{"formula": "rutile SnO₂", "case": "indium–indium defect pair (In_{Sn}–In_{Sn}), charge 0, spin 1, about Cs symmetry, nucleus: Sn with 6 O at 2.01 to 2.18 Å, 3.96 Å from the atom with the most spin", "xc": "PBEsol on HSE06 geometries", "remark": "not a gapped ground state in this method; the isotropic part lacks core polarization", "isotropic ¹¹⁹Sn hyperfine coupling a [MHz]": 72.2, "axial ¹¹⁹Sn hyperfine coupling b (A∥ = a + 2b) [MHz]": 1.56}